First-principles data

formula & space group & case & theory & remark & result \\
\hline
tetragonal Al1 Mn2 Ti1 & P4/mmm, no. 123 & Co_Mn, on 1 of 16 sublattice sites & r²SCAN & doubtful & density of states within about 0.4 eV of the Fermi level 0.580 states/eV per atom; spin polarisation near the Fermi level -21.73 %; net spin moment of the cell 26.78 μB; largest spin moment on one atom 2.729 μB \\
LaRu2GeP & I4mm & neutral Ru vacancy, 25-atom cell & GGA-PBEsol & - & density of states within about 0.4 eV of the Fermi level 0.497 states/eV per atom \\